Task: estimate the DFT (PBEsol) result for Sc-doped wurtzite GaN with Sc on 16.7% of cation sites ((0001) film, εxx = εyy = 0%, single SQS cell (Ga₄₀Sc₈N₄₈)) (remark: the same calculation in r2SCAN+rVV10 missed its lab check).
Answer: optical permittivity perpendicular to c 6.05 and optical permittivity along c 6.25

Task: estimate the PBEsol on rescaled r2SCAN geometries result for an unsupported (111) film with a thickness of 0.62 nm, made of nickel disilicide (NiSi₂) [Fm-3m] (6 atomic planes, both sides ending in Si 0.78 Å above the adjacent Ni plane as cut, ordered H overlayer adsorbed on the upper side at 8 atoms nm⁻², current in the [10-1] direction at 300 K) (remark: not checked against measurements; for the clean film: a slightly lower magnetic state may exist).
Answer: ratio to the clean film's ballistic conductance (along the same crystal direction) 0.925

Task: estimate the r2SCAN+rVV10 result for HF on Si-CH₃-terminated α-cristobalite SiO₂(101) (4.9 Si-CH₃ per nm²) (not dissociated, surface concentration 0.61E14 cm-2).
Answer: shortest hydrogen bond (F-H···O, from the adsorbate's H to the acceptor) 1.75 Å and largest change in F-H bond length on adsorption 0.021 Å

Task: estimate the PBEsol + SOC + Landauer transport result for the bcc Ta Σ3[1-10](774)/(558) ATGB (remark: the same calculation in r2SCAN missed its lab check; may depend on the cell's size).
Answer: specific resistance 1.01 fΩ m², mean electron reflection probability 63.8 % and Landauer conductance per area 0.6350 ×10¹⁵ S/m²

Q: What does rev-vdW-DF2//r2SCAN+rVV10 give for the reaction O-[C4H12NSi]* + WCl5 → O-WCl4* + [C4H12NSi]Cl at a full inhibitor layer of bis(dimethylamino)dimethylsilane (bound by SiMe2(NMe2)2 + H* → SiC4H12N* + C2H7N; 1.8 per nm²), less one molecule per cell, on amorphous Al2O3 with 7.2 OH per nm² (1.11 nm² cell) (remark: not checked against measurements; an unconfirmed saddle; one patch of a glass that a learned potential made; other bonds change too; the slab has a lower form)?
A: The transition-state energy (relative to the separated reactants) is -0.86 eV and the activation barrier (from the adsorbed state) is 0.83 eV.

Q: What does DFT (r2SCAN) give for an O atom (bonded to 4 In; 3.95 Å from the defect) at interstitial H (charge -1; as H on metal; nearest metals In at 1.9 Å, In at 2.0 Å, In at 2.8 Å, In at 2.8 Å and In at 3.3 Å) in non-crystalline In₂O₃ (remark: such values missed their lab check; a learned potential made the glass; usually not the lowest form at this charge)?
A: The quadrupole coupling C_Q of ¹⁷O is 5.53 MHz and the field-gradient asymmetry η is 0.43.

Task: estimate the scalar-relativistic r2SCAN result for an isolated pair of neutral B and Au atoms (lowest electronic state found, classical scattering by the repulsive part of the potential, Au striking B at rest, by laboratory energy) (remark: not checked against measurements).
Answer: nuclear stopping cross section (at 1922 eV) 492 eV Å², nuclear stopping cross section (at 5766 eV) 889 eV Å², nuclear stopping cross section (at 19221 eV) 1430 eV Å² and nuclear stopping cross section (at 57662 eV) 1960 eV Å²

Task: estimate the transition-state theory on rev-vdW-DF2//r2SCAN+rVV10 (no better than guessing on published processes) result for the initial uptake of (2,4-dimethylpentadienyl)(ethylcyclopentadienyl)ruthenium after the inhibitor (dimethylamino)trimethylsilane (100 Pa; a full layer wherever it stays) on bare Ru(0001) as against amorphous SiO₂ with 4.1 × 10¹⁴ OH/cm² (partial pressure of the precursor: 10 Pa) (remark: this method missed its lab check on sticking probabilities; first steps on ideal surfaces, not a film's selectivity; one patch of a glass that a learned potential made; the slab has a lower form; this approach missed its lab check on selectivity; uptake on Ru(0001) may be too high; uptake on SiO2 is rough).
Answer: log10 of the uptake rate on Ru(0001) over that on SiO2 (150 °C) 22.3 and log10 of the uptake rate on Ru(0001) over that on SiO2 (250 °C) 18.2

Task: estimate the RPBE result for the Σ19 (116)[1-10] symmetric tilt grain boundary in fcc Al (remark: the same calculation in r2SCAN missed its lab check; a lower structure may exist).
Answer: grain boundary energy 0.454 J/m²

Task: estimate the hybrid DFT (HSE06) result for an O vacancy with added H near the interface of amorphous Al2O3 on bixbyite In2O3(001) (4.7 Å into the bixbyite In2O3 from interface 1) (remark: one site in one model).
Answer: net spin moment (charge state +1) 0.00 μB, length of the H atom's shortest bond, to In (charge state +1) 2.101 Å and intrinsic atomic orbital (IAO) charge of the H atom (charge state +1) -0.24 e

Q: What does unimolecular rate theory on r2SCAN-D4//PBE0-D3(BJ) give for gaseous CH2CHCHCO (10 Pa in 100 Pa of N2) (remark: the same calculation in ωB97M-V missed its lab check on main-group rates; faster routes may be missing; the fastest channel needs a change of spin, so may be far slower; a species has a lower, rearranged form)?
A: The log10 of an upper bound on the total one-step unimolecular decomposition rate in s⁻¹ (100 °C) is -20.7, the log10 of an upper bound on the total one-step unimolecular decomposition rate in s⁻¹ (200 °C) is -12.7, the log10 of an upper bound on the total one-step unimolecular decomposition rate in s⁻¹ (300 °C) is -7.7, the log10 of an upper bound on the total one-step unimolecular decomposition rate in s⁻¹ (400 °C) is -4.3 and the temperature at which an upper bound on the total one-step unimolecular decomposition rate reaches 0.01 s⁻¹ is 495 °C.

Task: estimate the DFT (r2SCAN) result for silver subfluoride (Ag₂F) (r2SCAN-relaxed structure).
Answer: product ρλ of resistivity and mean free path (constant mean free path, along a) 17.0 ×10⁻¹⁶ Ω m², product ρλ of resistivity and mean free path (constant mean free path, along c) 101 ×10⁻¹⁶ Ω m² and product ρλ of resistivity and mean free path (constant mean free path, from the conductivity's mean over directions) 23.5 ×10⁻¹⁶ Ω m²

Task: estimate the r2SCAN-D4//ωB97X-D3(BJ) result for the CF₃ + F⁺ + 2e⁻ channel in the electron ionization of gas-phase CF₄.
Answer: thermochemical threshold energy at 0 K 22.92 eV

Task: estimate the r2SCAN-D4/SMD//B3LYP-D4 result for the aqueous cleavage of the Ge-Ge bond of Ge(GeH3)3-GeH3 (a cluster model of germanium) by F⁻ (3 further explicit waters, etchant at 1 mol/L, direct path with no adduct) (remark: this method missed its lab check; ωB97M-V's barriers for Ge and SiGe are far above those from measured etch rates).
Answer: Gibbs energy barrier at 25 °C (largest rise from the reactants or any minimum reached first) 160.7 kJ/mol and log10 of the Eyring rate per bond in s⁻¹ (25 °C, 1 mol/L of etchant) -15.4

Q: What does r2SCAN+rVV10 give for antipolar orthorhombic (Pbca) ZrO2 with Ga on 12.5% of the cation sites and F on 6.25% of the anion sites (stress-free, one quasi-random Zr28Ga4O60F4 cell)?
A: The mean Bader charge of Ga is 2.01 e, the mean Bader charge of Zr is 2.69 e, the mean Bader charge of O is -1.34 e and the mean Bader charge of F is -0.81 e.

Task: estimate the transition-state theory with Eckart tunneling on ωB97M-V//ωB97X-D3(BJ) result for SiCl(CH₃)₃ + HCl → SiCl₂(CH₃)₂ + CH₄ (gas-phase protonolysis) (remark: this method missed its lab check on rates).
Answer: log10 of the rate constant in cm³ molecule⁻¹ s⁻¹ (100 °C, high-pressure limit) -34.9, log10 of the rate constant in cm³ molecule⁻¹ s⁻¹ (200 °C, high-pressure limit) -30.4, log10 of the rate constant in cm³ molecule⁻¹ s⁻¹ (300 °C, high-pressure limit) -27.4 and log10 of the rate constant in cm³ molecule⁻¹ s⁻¹ (400 °C, high-pressure limit) -25.3